DFT results

Q: What does LDA give for orthorhombic AgYPo2 (Imma, no. 74) (remark: doubtful: it includes the strain energy of another functional's geometry)?
A: The total-energy difference E − E(ordered R-3m) is 28.39 meV atom⁻¹.